Calculated properties

Q: What does PET-OMat-S (machine-learned potential) give for NbTiSi4 (space group Amm2, no. 38)?
A: The cell volume per atom is 14.7 A^3/atom.